ReMoS2Te2 [#44], biaxially strained by -1% in the (010) plane by DFT (PBEsol) → density of states within about 0.4 eV of the Fermi level 0.375 states/eV per atom, energy relative to the unstrained cell 1.805 meV/atom, mean in-plane stress, positive in tension -1.377 GPa
tin ditelluride [#227], biaxially strained by -1.5% in the (001) plane by r2SCAN meta-GGA → density of states within about 0.4 eV of the Fermi level 0.544 states/eV per atom